Simulation summary

| Formula | Space group | Case | Theory | Surface energy [J/m2] |
|---|---|---|---|---|
| PdIrO4 | P2/m | (10-1)-oriented surface | r2SCAN meta-GGA | 0.96 |
| Ge2MoO6 | P21/c | (10-1)-oriented surface | r²SCAN+U | 1.19 |
| Cu6Al19Se32 | Cm | (001)-oriented surface | r2SCAN meta-GGA | 0.26 |
| Sc5AgPb3 | P63/mcm | (0001)-oriented surface | r2SCAN meta-GGA | 1.01 |
| Mg5Te4Se | R3m | (11-20)-oriented surface | r²SCAN+rVV10 | 0.61 |
| ZrIr2Zn | Cmcm | (221)-oriented surface | r2SCAN meta-GGA | 2.04 |
| HgZnO2 | R-3m | (01-12)-oriented surface | r2SCAN meta-GGA | 0.38 |
| ZrPt | P4/nmm | (110)-oriented surface | r2SCAN meta-GGA | 1.39 |
| Zr2Au3Al4 | Cmce | (010)-oriented surface | r2SCAN meta-GGA | 1.67 |
| KScGeO4 | Pnma | (100)-oriented surface | r²SCAN+rVV10 | 0.43 |
| Pb2Ta2O7 | C2/c | (100) surface | r²SCAN+rVV10 | 0.80 |
| TaGa2 | Cmcm | (131)-oriented surface | r2SCAN meta-GGA | 1.64 |